Computed values

Formula	System	Theory	Remark	q for all EF within the Si band gap [e]
interstitial H near the interface of Si3N4 on Si(111)	0.9 Å into the amorphous Si3N4 from interface 1, bonded to 1 N at charge +1, bonded to 1 N at charge -1	HISS	one site in one model; shallow levels aren't counted	1
a regular Si atom (as a self-trapping site) near the interface of SiO2 on Si(110)	4.0 Å into the amorphous SiO2 from interface 2, at a site bonded to 4 O	hybrid DFT (HSE06)	one site in one model; shallow levels aren't counted	0.00
Si on Hf's site near the interface of Hf0.5Zr0.5O2/SiO2 on Si(001)	0.9 Å into the amorphous Hf0.5Zr0.5O2 from interface 2, the first interface of SiO2 with Hf0.5Zr0.5O2, at a site bonded to 6 O	HISS	one site in one model; shallow levels aren't counted	0.00
silicon vacancy (V_Si) in the vicinity of the Si(001)-HfSiO₄ interface	d = 3.1 Å into Si, interface 1: upper Si(001)/HfSiO₄	TASK	one site in one model; shallow levels aren't counted; includes a wider rearrangement of the stack; the defect moves or rebonds away from this site	0.00
vacant O site near the interface of the Al₂O₃/SiO₂ stack on the (001) face of Si	1.4 Å inside the a-SiO₂ layer, measured from interface 4 at the lower Si (001) face, site with 2 Si neighbours	DFT (r2SCAN)	one site in one model; shallow levels aren't counted	0.00
a Si vacancy with added 4 H near the interface of Si4O5N2 on Si(001)	3.4 Å into the Si from interface 1	DFT (r2SCAN)	one site in one model; shallow levels aren't counted	0.00
N vacancy near the Si₂N₂O-on-Si(001) interface after H addition to the defect	in the silicon, 0.2 Å away from interface 1	DFT (r2SCAN)	one site in one model; shallow levels aren't counted; the defect moves or rebonds away from this site; includes a wider rearrangement of the stack	0.00
N on Si's site with added H near the interface of HfO2 on Si(001)	1.8 Å into the Si from interface 1, the upper (001) face of Si against HfO2	hybrid DFT (HSE06)	one site in one model; shallow levels aren't counted; includes a wider rearrangement of the stack; its depth differs with its charge	0.00
P_Si close to the Al₂O₃–Si(001) interface	d = 3.2 Å into Si, interface 1: upper Si(001)/Al₂O₃	DFT (r2SCAN)	one site in one model; shallow levels aren't counted; includes a wider rearrangement of the stack	1